| Compound | Space group | System | Method | Remark | Result | expt. |
|---|---|---|---|---|---|---|
| La₈Ir₂₄Ga₁₅As | Cmm2 | - | r²SCAN | metallic, and in good metals electrons carry most of the heat | Debye sound velocity 2.92 km/s; longitudinal sound velocity along the fastest direction 4.92 km/s; slowest speed of sound in any crystal direction 2.54 km/s; polycrystalline acoustic impedance 64.1 MRayl; Cahill–Watson–Pohl κ_L,min at room temperature 0.76 W/m·K | - |
| wurtzite BeTe | P6₃mc | no spin | r2SCAN+rVV10 | - | calculated energy gap 2.51 eV | BeTe (zinc blende, F-43m): band gap 2.8 eV (300 K, indirect, optical reflection) |
| Cu₂ZnSnTe₂Se₂ | C2 | - | HSE06 with spin-orbit coupling | - | calculated energy gap 0.45 eV | - |
| Pd₅Zn₂As | Pbam | (120) facet | r²SCAN | - | WF 4.59 eV | - |
| Zn₂Al₂S₅ | P2₁ | - | r²SCAN | - | magnetic moment 0.00 μB per atom | - |
| ZrCu₃Si₂ | C2/m | - | r²SCAN | - | ΔE_f -0.40 eV per atom | - |
| Sc₄C₃ | I-43d | - | r²SCAN | - | splitting between the lowest and next conduction bands at the conduction band minimum 0.00 eV; closest approach in energy of the top valence band to the next lower band around the VBM 0.00 eV; minimum eigenvalue of the hole effective-mass tensor 0.21 m₀; effective hole mass m_h* along the direction of largest mass 0.21 m₀; absolute VBM offset between spin channels 0.00 eV; splitting between the top two valence bands at the VBM 0.00 eV | - |
| ZnBe2Te3 | Cc | - | HSE06 | - | calculated direct band gap 3.12 eV; calculated SOC-corrected band gap 2.44 eV | - |
| GaAl₃As₄ | I-43m | - | DD-r2SCANH with spin-orbit coupling | - | lowest direct band-to-band transition energy minus band gap in DD-r2SCANH 0.00 eV | - |
| CoNi₃Si₄ | P2₁/m | - | r2SCAN-L | - | ΔE_f -0.41 eV per atom | - |
| PuCu₅Al₇ | Imm2 | - | r²SCAN | - | rms Fermi velocity 4.54 10⁵ m/s; ω_p,a 3.81 eV; ω_p,b 2.93 eV; plasma frequency along the c axis 2.75 eV | - |
| IrSbSe₄ | C2/m | - | HSE06 | - | calculated direct band gap 1.44 eV | - |